DFT results

At the LDA level, an antiparallel bilayer of PtSe2 on SnS2 in AbC CbA stacking (sites lettered from the bottom, anions in capitals, strained to a common lattice) (remark: not checked against measurements; rough, as the gap is nearly or fully closed) shows a relative stacking energy (AbC AcB set to zero) of 88.26 meV per unit cell, a vertical distance between the nearest atomic planes of adjacent layers of 3.604 Å and a change in electrostatic potential from the bottom vacuum to the top vacuum of -25.4 mV.
According to rev-vdW-DF2, an antiparallel bilayer of HfS2 midway between AbC AcB and AbC BaC stacking (sites lettered from the bottom, anions in capitals) (remark: not checked against measurements; sensitive to the choice of valence shells) has a relative stacking energy (AbC AcB set to zero) of 11.74 meV per unit cell and a vertical distance between the nearest atomic planes of adjacent layers of 3.101 Å.
At the r2SCAN+rVV10 level, an antiparallel bilayer of HfSe2 with its upper layer shifted 1/6 of the cell's long diagonal from AbC CbA stacking (at +4% biaxial strain, sites lettered from the bottom, anions in capitals, AbC AcB is at 1/3) (remark: not checked against measurements) shows a relative stacking energy (AbC AcB set to zero) of 43.35 meV per unit cell, a vertical distance between the nearest atomic planes of adjacent layers of 3.517 Å and a change in electrostatic potential from the bottom vacuum to the top vacuum of 8.0 mV.
At the r2SCAN+rVV10 level, an antiparallel bilayer of PtSe2 on ZrS2 with its upper layer shifted 7/12 of the cell's long diagonal from AbC CbA stacking (sites lettered from the bottom, anions in capitals, strained to a common lattice, AbC AcB is at 1/3) (remark: not checked against measurements) shows a relative stacking energy (AbC AcB set to zero) of 20.84 meV per unit cell, a vertical distance between the nearest atomic planes of adjacent layers of 3.175 Å and a change in electrostatic potential from the bottom vacuum to the top vacuum of -37.8 mV.
At the rev-vdW-DF2 level, bilayer SnSe₂ in the antiparallel AbC CbA configuration (εxx = εyy = -4%, atomic planes listed from the bottom, A/B/C for anions and a/b/c for cations) (remark: not checked against measurements; sensitive to the choice of valence shells) shows a relative stacking energy (AbC AcB set to zero) of 83.74 meV per unit cell and a vertical distance between the nearest atomic planes of adjacent layers of 3.759 Å.
At the r2SCAN+rVV10 level, an antiparallel bilayer of HfSe2 on ZrSe2 in AbC CbA stacking (sites lettered from the bottom, anions in capitals, strained to a common lattice) (remark: not checked against measurements) shows a relative stacking energy (AbC AcB set to zero) of 69.64 meV per unit cell, a vertical distance between the nearest atomic planes of adjacent layers of 3.709 Å and a change in electrostatic potential from the bottom vacuum to the top vacuum of 37.4 mV.
According to HSE06-D3(BJ) on r2SCAN+rVV10 geometries, antiparallel 2L PtSe₂ at the AbC AcB → AbC BaC sliding midpoint (stacking order: bottom → top, anions: uppercase) (remark: not checked against measurements; sensitive to the layer spacing, which this method didn't relax) has a relative stacking energy (AbC AcB set to zero) of 45.44 meV per unit cell.
According to LDA, an antiparallel bilayer of SnSe2 on ZrSe2 in AbC CbA stacking (site letters run upward, cations lowercase and anions uppercase, layers constrained to equal in-plane lattice constants) (remark: not checked against measurements) has a relative stacking energy (AbC AcB set to zero) of 82.56 meV per unit cell, a vertical distance between the nearest atomic planes of adjacent layers of 3.492 Å and a change in electrostatic potential from the bottom vacuum to the top vacuum of 114.2 mV.
At the LDA level, an antiparallel bilayer of PtSe2 on HfSe2 in AbC CbA stacking (sites lettered from the bottom, anions in capitals, strained to a common lattice) (remark: not checked against measurements) shows a relative stacking energy (AbC AcB set to zero) of 85.98 meV per unit cell, a vertical distance between the nearest atomic planes of adjacent layers of 3.551 Å and a change in electrostatic potential from the bottom vacuum to the top vacuum of 190.8 mV.
According to r2SCAN+rVV10, an antiparallel bilayer of PtSe2 on HfS2 with its upper layer shifted 7/12 of the cell's long diagonal from AbC CbA stacking (sites lettered from the bottom, anions in capitals, strained to a common lattice, AbC AcB is at 1/3) (remark: not checked against measurements) has a relative stacking energy (AbC AcB set to zero) of 19.92 meV per unit cell, a vertical distance between the nearest atomic planes of adjacent layers of 3.210 Å and a change in electrostatic potential from the bottom vacuum to the top vacuum of -72.4 mV.
According to r2SCAN+rVV10, an antiparallel bilayer of SnS2 with its upper layer shifted 5/12 of the cell's long diagonal from AbC CbA stacking (at +4% biaxial strain, sites lettered from the bottom, anions in capitals, AbC AcB is at 1/3) (remark: not checked against measurements) has a relative stacking energy (AbC AcB set to zero) of 12.49 meV per unit cell, a vertical distance between the nearest atomic planes of adjacent layers of 3.058 Å and a change in electrostatic potential from the bottom vacuum to the top vacuum of 10.4 mV.
At the rev-vdW-DF2 level, an AbC BaC-stacked antiparallel heterobilayer of PtS₂ on HfS₂ (site letters run upward, cations lowercase and anions uppercase, layers constrained to equal in-plane lattice constants) (remark: not checked against measurements; sensitive to the choice of valence shells) shows a relative stacking energy (AbC AcB set to zero) of 10.18 meV per unit cell and a vertical distance between the nearest atomic planes of adjacent layers of 2.965 Å.
At the optB86b-vdW level, an antiparallel bilayer of SnS2 on ZrS2 in AbC CbA stacking (site letters run upward, cations lowercase and anions uppercase, layers constrained to equal in-plane lattice constants) (remark: not checked against measurements; sensitive to the choice of valence shells) shows a relative stacking energy (AbC AcB set to zero) of 76.19 meV per unit cell and a vertical distance between the nearest atomic planes of adjacent layers of 3.541 Å.
According to LDA, antiparallel 2L ZrSe₂ at the AbC AcB → AbC BaC sliding midpoint (εxx = εyy = +2%, atomic planes listed from the bottom, A/B/C for anions and a/b/c for cations) (remark: not checked against measurements) has a relative stacking energy (AbC AcB set to zero) of 12.37 meV per unit cell and a vertical distance between the nearest atomic planes of adjacent layers of 3.019 Å.